First-principles data

As measured, KZnF3 (Pm-3m) has a refractive index of 1.53 (at 589 nm). perovskite KZnF3 (space group Pm-3m) (on the r2SCAN structure) was studied in r2SCAN with independent particles and HSE06's gap, at 589 nm, where its refractive index equals 1.49 and its birefringence equals 0.000.
trigonal Ba$_5$Nb$_4$O$_{15}$ (space group P$\bar{3}$m1, no. 164) was studied in BLYP (remark: of the electrons alone, at long wavelengths), where its refractive index equals 2.20 and its birefringence equals 0.146.
When CdSnP2 (I-42d) is measured, the refractive index is 3.1 (chalcopyrite, at 1600 nm). Within HSE06+D3, chalcopyrite cadmium tin phosphide (remark: of the electrons alone, at long wavelengths) is found to have a refractive index of 3.08 and a birefringence of 0.0281.
Experimentally, RbCl (Fm-3m) has a refractive index of 1.493 (β, at 589 nm). Within PBE0, rock-salt RbCl (space group Fm-3m) (remark: of the electrons alone, at long wavelengths) is found to have a refractive index of 1.48 and a birefringence of 0.000.